Simulation summary

- elpasolite K2LiAlH6, biaxial ε∥ = -0.8%, (001) plane: PBEsol calculated minimum direct energy gap 2.892 eV
- PbBi2SnO6 in R3: B1WC calculated minimum direct energy gap 3.428 eV
- CaTi2O5 in Pmmn, No. 59: GW (G₀W₀@HSE06) calculated minimum direct energy gap 5.909 eV
- TiPt2S3Se3 in Cm, No. 8, -2.25% equibiaxial strain in (001), other strain components zero: HSE06+D3(BJ) calculated minimum direct energy gap 1.157 eV
- K2Li2PtO4 in C2/m, +1% uniaxial strain along [001], other dimensions held: HSE06 calculated minimum direct energy gap 3.309 eV, strain energy 0.469 meV atom⁻¹, σ_uniaxial (tensile > 0) 1.228 GPa
- CdZrO3 (cadmium zirconate) in Pnma, No. 62, at the lattice parameters of CaZrO3: HSE06 calculated minimum direct energy gap 3.985 eV
- Sr2Ge (distrontium germanide) in Fm-3m, No. 225, uniaxial strain ε = -1.5% along [111]: PBEsol calculated minimum direct energy gap 0.223 eV
- LaCoH6 in R-3m, No. 166, biaxial ε∥ = -1%, (0001) plane: LDA calculated minimum direct energy gap 1.740 eV